Compound	Space group	System	Theory	Remark	Result
Ca4PtO6	R-3c	(10-11) surface, ending in O over 2 Ca, from the bulk band edges	DFT-r2SCAN	-	electron affinity (EA) 0.79 eV
triclinic Sb₈Se₉S₃	P1̄	(001)-oriented surface, terminated by 2 Se, with 2 Sb and 2 Se beneath, from the bulk band edges	DFT-HSE06	-	IP 5.53 eV
HfO2	Pca21	interstitial H	DFT-HSE06	-	metastable (+/0) level relative to the valence band maximum 5.48 eV; metastable (+/0) level's depth below the conduction band minimum 0.60 eV; metastable (0/-) level relative to the valence band maximum 2.63 eV; metastable (0/-) level's depth below the conduction band minimum 3.45 eV
triclinic MnFeB₂O₆	P1̄	(111̄)-oriented surface, terminated by 2 O, with MnFeB₂O₂ beneath, from the bulk band edges	DFT-HSE06	-	electron affinity (EA) 5.64 eV
orthorhombic Ti₂CaO₅	Pbam	(010)-oriented surface, terminated by a half layer of Ti₂O₂, with O beneath, from the bulk band edges	DFT-r2SCAN	-	electron affinity (EA) 4.82 eV
BaVP	P4/nmm	-	r2SCAN+rVV10	-	E_f -0.94 eV per atom
Na2PdCl4	P4/ncc	(101) surface, ending in Cl over Cl	DFT-r2SCAN	-	specific surface energy 0.20 J m-2
rock-salt PbSe	Fm-3m	(111) surface, ending in half a plane of Pb over Se	r2SCAN+rVV10	-	isotropic surface stress f (tensile positive) 0.3 N/m
rhombohedral HfS₂ (hafnium disulfide)	R3̄m	Ta(Hf), under the most favorable growth conditions for the defect	r2SCAN+rVV10 with HSE06 band edges	further charges may be stable	formation energy (charge +1, Fermi level at VBM) -0.78 eV
tetragonal Ga₂ZnGeN₄	I4̄2m	O(N), μ_i fixed by the host's decomposition phases	r2SCAN with HSE06 band edges	-	formation energy (charge +1, Fermi level at VBM) -1.40 eV; formation energy (charge 0, Fermi level at VBM) 1.56 eV
rhombohedral Ir₃MnLa₂	R3̄m	(011̄2)-oriented surface, terminated by a half layer of MnIr, with La beneath	DFT-r2SCAN	-	isotropic surface stress f (tensile positive) 2.5 N/m
monoclinic Cd₃Te₂Se	Cc	Seᵢ, under the most favorable growth conditions for the defect	r2SCAN+rVV10 with HSE06 band edges	-	E_form (E_F at midgap) 1.82 eV
hexagonal Os₂Mg₄LiH₁₃	P6₃/mmc	V(Mg), Wyck. 4e, frac. coords [0, 0, 0.15]	r2SCAN with HSE06 band edges	further charges may be stable	(2+/0) level relative to the valence band maximum 1.60 eV; (2+/0) level's depth below the conduction band minimum 2.99 eV; (0/2-) level relative to the valence band maximum 2.65 eV; (0/2-) level's depth below the conduction band minimum 1.94 eV
SrCaZnSbAs	Cmc21	(130) surface, ending in Ca over Zn	r2SCAN+rVV10	-	shift of the outer Ca atoms toward the vacuum, relative to the slab midplane -0.14 Å
trigonal BiBaSbO₆	P3̄1c	excess electron self-trapped as a small polaron	DFT-r2SCAN	-	energy gain upon self-trapping 0.37 eV; energy level below the conduction band minimum 1.44 eV; lattice distortion energy 1.07 eV
triclinic CuRb₄Si₂O₇	P1̄	(101̄)-oriented surface, Rb-terminated, with Rb and 2 O beneath, from the bulk band edges	DFT-r2SCAN	-	IP 3.14 eV